{"compound": "Mg2NiIrAs2", "space_group": "Ibam, No. 72", "method": "r²SCAN", "states at the Fermi level [per eV per atom]": 0.36}
{"compound": "Ir2TaAl", "space_group": "P4/mmm, No. 123", "method": "r²SCAN", "states at the Fermi level [per eV per atom]": 0.38}
{"compound": "TiV4Al", "space_group": "Cmmm", "method": "r²SCAN", "states at the Fermi level [per eV per atom]": 0.75}
{"compound": "Hg2MoF5", "space_group": "C2/m, No. 12", "method": "r2SCAN+U", "states at the Fermi level [per eV per atom]": 0.18}
{"compound": "Ti3S", "space_group": "I-4, No. 82", "method": "r²SCAN", "states at the Fermi level [per eV per atom]": 0.83}
{"compound": "NiPt2Ag", "space_group": "R3m, No. 160", "method": "r²SCAN", "states at the Fermi level [per eV per atom]": 0.69}
{"compound": "Mn2VGe", "space_group": "Fm-3m, No. 225", "method": "r²SCAN", "states at the Fermi level [per eV per atom]": 0.25}
{"compound": "Rb3KHg2F9", "space_group": "P-3m1, No. 164", "method": "r²SCAN", "states at the Fermi level [per eV per atom]": 0.19}